Simulation summary

When a sheet of S2Ta is calculated with PBE, the work function is 5.91 eV.

When a sheet of LaLuTe6 (biaxial strain ε_∥ = -0.75%) is calculated with vdW-DF-C09, the work function is 5.11 eV.

We ran RPBE on a sheet of Se2TaTe2W (remark: doubtful) and found that its work function is 4.48 eV.

When a sheet of Se2Ti is calculated with LDA, the work function is 5.54 eV.

We ran HSE06 on a sheet of CrS2 (remark: doubtful: this k-mesh is coarse for a metal) and found that its work function is 6.97 eV.

When a sheet of HfZrBi2Br2 is calculated with RPBE, the work function is 4.12 eV.

When a sheet of FeGa2S4 (biaxial strain ε_∥ = +0.75%) is calculated with PBE, the work function is 4.18 eV.

When a sheet of AlGaMnS4 (uniaxial strain ε_yy = +3%, y in-plane and ⊥ shortest lattice vector) is calculated with PBEsol (remark: doubtful), the work function is 3.78 eV.

We ran LDA on a sheet of VSn2PtS8 (-0.8% biaxial strain in its plane) and found that its work function is 6.02 eV.

We ran PBE on a sheet of NbS8Sn3 (biaxial strain ε_∥ = -0.5%) and found that its work function is 5.86 eV.

We ran PBEsol on a sheet of Mo3S8Ta and found that its work function is 5.85 eV.

When a sheet of HfTe4W is calculated with SCAN, the work function is 5.21 eV.

When a sheet of MoTe2 is calculated with PBE, the work function is 4.51 eV.

When a sheet of S2W (uniaxial strain ε_xx = +3%, x ∥ shortest lattice vector) is calculated with rSCAN, the work function is 6.04 eV.

We ran WC on a sheet of FeI2 and found that its work function is 4.92 eV.

When a sheet of NbSe2 is calculated with PBE, the work function is 5.50 eV.

We ran RPBE+SOC on a sheet of SnTaTe4 (biaxial strain ε_∥ = +3%) and found that its work function is 4.91 eV.

We ran rev-vdW-DF2 on a sheet of PtSe (lattice parameters set to PtTe values) and found that its work function is 5.25 eV.

We ran PBEsol on a sheet of MoSnSSe3 (remark: doubtful) and found that its work function is 5.20 eV.

We ran PBE on a sheet of WSe2 and found that its work function is 4.90 eV.

We ran SCAN on a sheet of C (+1.6% biaxial strain in its plane) (remark: doubtful) and found that its work function is 4.38 eV.

We ran PBEsol on a sheet of NbSeTe (remark: doubtful) and found that its work function is 5.07 eV.

When a sheet of MoReS4 (-0.5% uniaxial strain along a shortest lattice vector) is calculated with PBEsol, the work function is 4.53 eV.

When a sheet of S2SeTeZr2 (lattice parameters set to Mo2S2SeTe values) is calculated with HSE06 (remark: doubtful: this k-mesh is coarse for a metal), the work function is 4.77 eV.

When a sheet of CuO is calculated with PBEsol, the work function is 5.37 eV.

When a sheet of GeSSe is calculated with PBE, the work function is 5.79 eV.

When a sheet of ZrReSe4 is calculated with MS2, the work function is 5.49 eV.

We ran PBEsol on a sheet of S4TaW and found that its work function is 5.87 eV.

When a sheet of Se5Te3Ti2Zr2 is calculated with PBE, the work function is 5.05 eV.

We ran r2SCAN on a sheet of MoS4Ta and found that its work function is 6.08 eV.

When a sheet of MoZrTaSe6 is calculated with PBE, the work function is 4.99 eV.

We ran PBEsol on a sheet of NbSTe (remark: doubtful) and found that its work function is 4.98 eV.